Ga2Se2S in Cc, electrons; r2SCAN + SOC; S at carrier concentration 1e+18 cm⁻³ and T = 900 K: -462 μV/K; S at carrier concentration 1e+19 cm⁻³ and T = 900 K: -270 μV/K; S at carrier concentration 1e+20 cm⁻³ and T = 900 K: -124 μV/K
monoclinic AsBiGa2O6 in C2/c, holes; HSE06 + SOC; S at carrier concentration 1e+18 cm⁻³ and T = 600 K: 775 μV/K; S at carrier concentration 1e+19 cm⁻³ and T = 600 K: 577 μV/K; S at carrier concentration 1e+20 cm⁻³ and T = 600 K: 379 μV/K; S at carrier concentration 1e+21 cm⁻³ and T = 600 K: 186 μV/K
orthorhombic PdSr in Cmcm; r2SCAN; ħΩ_p: 1.9 eV; rms Fermi velocity √⟨v_F²⟩: 0.39 ×10⁶ m/s; electronic density of states N(E_F) for both spin directions: 0.26 per eV per atom; electron–phonon coupling constant λ: 0.11; electron–phonon transport coupling constant λ_tr: 0.11; λ_tr-weighted median phonon energy: 9.2 meV
rhombohedral Li2O11Ta4 in R-3c; r2SCAN; high-frequency edge of the phonon DOS: 917 cm^-1; highest zone-center longitudinal optical phonon frequency: 917 cm^-1; ⟨ω_ph⟩: 371 cm^-1; Debye temperature from the first moment of the phonon density of states: 712 K; maximum phonon gap width Δω_max: 26 cm^-1; zero-point energy (ZPE): 69.1 meV per atom
Ca3ZnO4 in Cmmm, holes; HSE06 + SOC; S at carrier concentration 1e+18 cm⁻³ and T = 900 K: 885 μV/K; S at carrier concentration 1e+19 cm⁻³ and T = 900 K: 687 μV/K; S at carrier concentration 1e+20 cm⁻³ and T = 900 K: 489 μV/K; S at carrier concentration 1e+21 cm⁻³ and T = 900 K: 294 μV/K
orthorhombic NbPt2Sn2Y in Pmn21, electrons; r2SCAN + SOC (remark: The undoped crystal's own electrons and holes change the coefficient by 10 μV/K or more up to 10¹⁸ per cm³ at 600 K and up to 10¹⁹ at 900 K, and the second set's often at heavier doping and lower temperature too. Those values hang on the gap, and on giving electrons and holes the same relaxation time. HSE06 gives these bands a gap of 0.93 eV); S at carrier concentration 1e+18 cm⁻³ and T = 300 K: -536 μV/K; S at carrier concentration 1e+19 cm⁻³ and T = 300 K: -340 μV/K; S at carrier concentration 1e+20 cm⁻³ and T = 300 K: -161 μV/K; S at carrier concentration 1e+21 cm⁻³ and T = 300 K: -46 μV/K
tetragonal AgIn2PSe2 in I-4m2; r2SCAN+rVV10 and r2SCAN; average electronic dielectric constant: 9.07
CaGd2O4 in Cmcm; r2SCAN (remark: has imaginary modes); most negative phonon frequency: -16 cm^-1; high-frequency edge of the phonon DOS: 582 cm^-1
tetragonal Cd2STe in P-4m2; r2SCAN (remark: signs depend on the cell's orientation); second-harmonic generation coefficient d31: 30.2 pm/V
ZnC2S2O6F6 in R-3; r2SCAN+rVV10; isochoric specific heat capacity (298 K): 0.740 J g⁻¹ K⁻¹
tetragonal BaGd2O7Sc2 in P42/mnm; r2SCAN; vibrational free energy F_vib at T = 50 K: 56 meV per atom; vibrational free energy F_vib at T = 100 K: 54 meV per atom; vibrational free energy F_vib at T = 200 K: 43 meV per atom; vibrational free energy F_vib at T = 298 K: 23 meV per atom; vibrational free energy F_vib at T = 600 K: -74 meV per atom; vibrational free energy F_vib at T = 1000 K: -260 meV per atom
tetragonal As5Co5V4 in I-4, calculated at 300 K; r2SCAN; phonon frequency below which 50% of the heat is carried for a grain size of 100 nm: 100 cm^-1; phonon frequency below which 90% of the heat is carried for a grain size of 100 nm: 216 cm^-1
tetragonal Bi2INdO4 in P4/mmm; r2SCAN; static dielectric constant ε_0: 30.1
wurtzite-stannite Cu2HgSe4Si; r2SCAN; root-mean-square displacement of copper atoms along a at 298 K: 0.135 Å; rms vibrational amplitude of Cu in the b direction at 298 K: 0.143 Å; rms displacement of Cu along c at 298 K: 0.131 Å; root-mean-square displacement of mercury atoms along a at 298 K: 0.168 Å; rms vibrational amplitude of Hg in the b direction at 298 K: 0.155 Å; rms displacement of Hg along c at 298 K: 0.139 Å
tetragonal CuO2Rb5Te in P4/mmm, calculated at 300 K; r2SCAN+rVV10; intragranular κ_lat along the a axis (grain size 100 nm): 0.87 W/mK; b-axis lattice thermal conductivity of a single 100 nm grain: 0.87 W/mK; c-axis lattice thermal conductivity of a single 100 nm grain: 0.70 W/mK
rhombohedral magnesium orthovanadate (Mg3V2O8) in R-3m, calculated at 600 K; r2SCAN; intragranular κ_lat along the a axis (grain size 100 nm): 3.9 W/mK; b-axis lattice thermal conductivity of a single 100 nm grain: 3.9 W/mK; c-axis lattice thermal conductivity of a single 100 nm grain: 4.0 W/mK